1. BaSe2F10 [C2/c]: r²SCAN and r²SCAN+rVV10 static dielectric constant ε_0 7.6